| crystal | system | theory | on-site spring constant k_min of sodium in the most compliant direction [eV/Å²] | on-site force constant of Na along the intermediate principal axis [eV/Å²] | Na self-force constant along the stiffest principal axis [eV/Å²] |
|---|---|---|---|---|---|
| wurtzite ZnO | Na interstitial, charge state +1 | HSE06 hybrid DFT | 8.2 | 11.9 | 11.9 |